{"compound": "thermal ALD of TiAl on Al-terminated γ-TiAl(110) from TiCl4, then Al(CH3CH(CH2)CH3)3", "system": "doses: 10 Pa for 2 s then 100 Pa for 10 s, with 5 s purges", "method": "a mean-field microkinetic model on r2SCAN+rVV10//rev-vdW-DF2 (worse than guessing on published processes)", "remark": "this model missed its lab check; saturation is unsure, as dense layers rebuild the surface; the slab's lower magnetic state isn't used; etching, with solid C favoured; that may be false, as this functional puts deposition too far uphill; the amount may depend on the film's assumed reach; the co-reactant alone keeps depositing its own metal", "net growth per cycle (GPC) of Al at 400 °C [atoms/nm²]": -6.2, "net growth per cycle (GPC) of Ti at 400 °C [atoms/nm²]": -6.2}
{"compound": "thermal ALD of RhAl on Al/Rh-terminated RhAl(110) from Rh(Me-amd)(CO)2, then Al(CH3)3", "system": "doses: 10 Pa for 2 s then 100 Pa for 10 s, with 5 s purges, Me-amd: N,N'-dimethylacetamidinate", "method": "a mean-field microkinetic model on RPBE//rev-vdW-DF2 (worse than guessing on published processes)", "remark": "this model missed its lab check; growth from the precursor alone may be false; the precursor already loosens a ligand as it lands; the model has no sink for the precursor's carbon, so any that stays limits growth; unlimited, CVD-like growth from an endless supply of gas, off the film's composition, with solid C favoured", "net growth per cycle (GPC) of Al at 100 °C [atoms/nm²]": 0.00, "net growth per cycle (GPC) of Rh at 100 °C [atoms/nm²]": 2.2, "net growth per cycle (GPC) of Al at 200 °C [atoms/nm²]": 0.00, "net growth per cycle (GPC) of Rh at 200 °C [atoms/nm²]": 570, "net growth per cycle (GPC) of Al at 300 °C [atoms/nm²]": 0.060, "net growth per cycle (GPC) of Rh at 300 °C [atoms/nm²]": 9400}